Simulation summary

According to r²SCAN, a freestanding 1.38-nm-thick (111)-oriented thin film of Al in Fm-3m (6 atomic layers) has a DOS at E_F of 0.443 states/(eV atom).
According to PBEsol on rescaled r2SCAN geometries, a freestanding 0.71-nm-thick (110)-oriented thin film of Al2Cu in I4/mcm (7 atomic layers, both faces Al-terminated and cut 0.77 Å above the next Cu layer) has a DOS at E_F of 0.409 states/(eV atom).
At the RPBE on rescaled r2SCAN geometries level, a freestanding 0.64-nm-thick (001)-oriented thin film of TiSi2 in Fddd (with a the shortest axis and c the longest, 3 atomic layers, with 5.1 Cl atoms/nm² adsorbed in an ordered layer on the top face) shows a density of states at the Fermi energy per conductor atom of 0.874 states/(eV atom).
According to r²SCAN, a free-standing 0.51 nm thick (100) film of NiSi in Pnma (8 atomic layers, both faces Si-terminated and cut 0.87 Å above the next Ni layer) has a DOS at E_F of 0.649 states/(eV atom).
According to PBEsol on rescaled r2SCAN geometries, a free-standing 1.11 nm thick (100) film of W in Im-3m (7 atomic layers) (remark: the relaxation wasn't fully converged; functionals differ widely on its moments) has a DOS at E_F of 0.954 states/(eV atom).
According to PBEsol on rescaled r2SCAN geometries, a freestanding 3.07-nm-thick (111)-oriented thin film of ScAl3 in Pm-3m (13 atomic layers) has a DOS at E_F of 0.343 states/(eV atom).
At the PBEsol on rescaled r2SCAN geometries level, an unsupported Ø 0.62 nm nanowire with [100] axial orientation, made of NbAs in I4_1md (6 atoms per repeat, as Nb3As3) shows a DOS at E_F of 0.726 states/(eV atom).
At the PBEsol on rescaled r2SCAN geometries level, a free-standing 1.79 nm thick (100) film of Cu in Fm-3m (10 atomic layers) shows a DOS at E_F of 0.301 states/(eV atom).
At the r2SCAN on PBEsol geometries level, randomly placed Si atoms on W sites in WC in P-6m2 (11.8 per 100 lattice sites, or 24% of the W sites) (remark: some light atoms bonded to each other) shows a DOS at E_F of 0.21 states/(eV atom).
According to RPBE on rescaled PBEsol geometries, a freestanding 0.4-nm-thick (0001)-oriented thin film of Co in P6_3/mmc (2 atomic layers) has a DOS at E_F of 0.788 states/(eV atom).
According to LDA on PBEsol geometries, randomly placed Mo vacancies in Al5Mo in R-3c (6.2 per 100 lattice sites, or 38% of the Mo sites) has a DOS at E_F of 0.33 states/(eV atom).
According to r2SCAN on PBEsol geometries, randomly placed W atoms on Si sites in W5Si3 in I4/mcm (6.2 per 100 lattice sites, or 17% of the Si sites) has a DOS at E_F of 0.55 states/(eV atom).
According to r2SCAN on PBEsol geometries, randomly distributed V vacancies in V3Si in Pm-3n (6.2 per 100 lattice sites, or 8% of the V sites) has a DOS at E_F of 0.99 states/(eV atom).
According to r2SCAN on PBEsol geometries, atomic site-swapping disorder in HfAl3 in I4/mmm (D022 structure, long-range order parameter 0.00, where 1 is ordered and 0 random) (remark: a cell changed shape, which a film might not allow) has a DOS at E_F of 0.45 states/(eV atom) and an energy per atom relative to the perfect crystal of 0.246 eV/atom.
At the r²SCAN level, a free-standing 0.66 nm thick (111) film of Rh in Fm-3m (3 atomic layers, with 8 N atoms/nm² adsorbed in an ordered layer on the top face) (remark: magnetic here, unlike the bulk, perhaps spuriously; functionals differ widely on its moments; the adsorbed layer is unstable against desorbing as molecules) shows a density of states at the Fermi energy per conductor atom of 1.29 states/(eV atom).
At the r2SCAN on PBEsol geometries level, random substitution of aluminum by titanium in TiAl3 in I4/mmm (D022 structure, 3.1 per 100 lattice sites, or 4% of the Al sites) shows a DOS at E_F of 0.46 states/(eV atom).
At the r2SCAN on PBEsol geometries level, randomly placed Al vacancies in Al3Zr in I4/mmm (D023 structure, 2.9 per 100 lattice sites, or 4% of the Al sites) shows a DOS at E_F of 0.29 states/(eV atom).
According to PBEsol + non-self-consistent spin-orbit coupling on rescaled r2SCAN geometries, an unsupported Ø 0.6 nm nanowire with [111] axial orientation, made of Mo in Im-3m (5 atoms per repeat) has a DOS at E_F of 0.942 states/(eV atom).
At the GGA-PBEsol level, an unsupported Ø 0.86 nm nanowire with [100] axial orientation, made of Pt in Fm-3m (15 atoms per repeat) (remark: another spin state competes) shows a DOS at E_F of 1.77 states/(eV atom).
At the RPBE on rescaled r2SCAN geometries level, a freestanding 1.13-nm-thick (110)-oriented thin film of MoSi2 in I4/mmm (5 atomic layers, with 5.6 O atoms/nm² adsorbed in an ordered layer on the top face) shows a density of states at the Fermi energy per conductor atom of 0.289 states/(eV atom).
At the GGA-PBEsol level, amorphous Ta30Si45N25 (melt-quenched) (remark: a learned potential made the glass) shows a DOS at E_F of 0.34 states/(eV atom).
At the r2SCAN on rescaled PBEsol geometries level, a freestanding 3.99-nm-thick (110)-oriented thin film of AlCo in Pm-3m (20 atomic layers) shows a DOS at E_F of 0.328 states/(eV atom).
At the r²SCAN level, a freestanding 1.19-nm-thick (101)-oriented thin film of WSi2 in I4/mmm (12 atomic layers, both faces Si-terminated and cut 0.99 Å above the next W layer) shows a DOS at E_F of 0.432 states/(eV atom).
According to PBEsol + non-self-consistent spin-orbit coupling on rescaled r2SCAN geometries, a freestanding 0.49-nm-thick (11-20)-oriented thin film of MoP in P-6m2 (3 atomic layers) has a DOS at E_F of 0.328 states/(eV atom).
According to GGA-PBEsol, atomic site-swapping disorder in NbSi2 in P6_222 (long-range order parameter 0.50, where 1 is ordered and 0 random) (remark: the lattice partly rebuilt itself on relaxing; not fully relaxed) has a DOS at E_F of 0.41 states/(eV atom) and an energy per atom relative to the perfect crystal of 0.379 eV/atom.
According to LDA on PBEsol geometries, random substitution of silicon by boron in NiSi2 in Fm-3m (5.8 per 100 lattice sites, or 9% of the Si sites) has a DOS at E_F of 0.28 states/(eV atom).
According to RPBE on rescaled r2SCAN geometries, a freestanding 0.84-nm-thick (100)-oriented thin film of PtSi in Pnma (12 atomic layers, both faces Si-terminated and cut 0.96 Å above the next Pt layer) has a DOS at E_F of 0.267 states/(eV atom).
According to PBEsol on rescaled r2SCAN geometries, an unsupported Ø 1.32 nm nanowire with [110] axial orientation, made of CoSi2 in Fm-3m (41 atoms per repeat, as Co14Si27) (remark: functionals differ widely on its moments; its moments gain little, and may vanish with more k-points) has a DOS at E_F of 0.492 states/(eV atom).
According to RPBE on rescaled r2SCAN geometries, a free-standing 0.57 nm diameter [111] nanowire of Ir in Fm-3m (12 atoms per repeat) (remark: functionals differ widely on its moments) has a DOS at E_F of 1.28 states/(eV atom).
At the LDA on PBEsol geometries level, randomly placed Ti atoms on Si sites in Ti5Si3 in P63/mcm (6.2 per 100 lattice sites, or 17% of the Si sites) shows a DOS at E_F of 0.84 states/(eV atom).
At the RPBE on rescaled r2SCAN geometries level, a freestanding 0.66-nm-thick (100)-oriented thin film of CoSi in P2_13 (12 atomic layers, both faces Co/Si-terminated and cut 0.87 Å above the next Co/Si layer, with 5.2 N atoms/nm² adsorbed in an ordered layer on the top face) (remark: functionals differ widely on its moments) shows a density of states at the Fermi energy per conductor atom of 0.752 states/(eV atom).
According to GGA-PBEsol, randomly placed Si atoms on Ta sites in Ta2Si in I4/mcm (6.2 per 100 lattice sites, or 9% of the Ta sites) has a DOS at E_F of 0.55 states/(eV atom).